| Crystal | Space group | Case | Method | Remark | Result |
|---|---|---|---|---|---|
| AuCu3-type LuGa<sub>3</sub> | - | +4.5% uniaxial strain along [111] | optB88-vdW | - | DOS near E<sub>F</sub> (about ±0.2 eV) 0.384 states/eV per atom; average Fermi velocity 7.628 10⁵ m/s; strain-induced change in total energy 11.14 meV/atom; uniaxial stress σ (positive in tension) 3.630 GPa |
| Pd | I4/mmm | - | AM05 | - | DOS near E<sub>F</sub> (about ±0.2 eV) 1.491 states/eV per atom; average Fermi velocity 4.256 10⁵ m/s |
| HfNb<sub>3</sub>N<sub>4</sub> | R-3m | - | revTPSS | - | DOS near E<sub>F</sub> (about ±0.2 eV) 0.391 states/eV per atom |
| Ag<sub>2</sub>Ga<sub>2</sub>SSe<sub>3</sub> | P3m1 | - | rev-vdW-DF2 | - | DOS near E<sub>F</sub> (about ±0.2 eV) 0.404 states/eV per atom |
| VReSe<sub>4</sub> | P-6m2 | - | revPBE | - | DOS near E<sub>F</sub> (about ±0.2 eV) 0.853 states/eV per atom; spin polarisation in the vicinity of the Fermi level -15.45 %; largest single-site spin moment (m<sub>max</sub>) 0.341 μB |
| RuNi | P4/mmm | - | PBE | - | DOS near E<sub>F</sub> (about ±0.2 eV) 1.309 states/eV per atom; average Fermi velocity 3.898 10⁵ m/s |
| Si<sub>3</sub>GeSn<sub>2</sub> | Imm2 | +2% biaxial strain in the (001) plane | r2SCAN | doubtful | DOS near E<sub>F</sub> (about ±0.2 eV) 0.034 states/eV per atom |
| Na2CuBi | Fm-3m | at 8 GPa | PBEsol | - | DOS near E<sub>F</sub> (about ±0.2 eV) 0.392 states/eV per atom; average Fermi velocity 6.449 10⁵ m/s |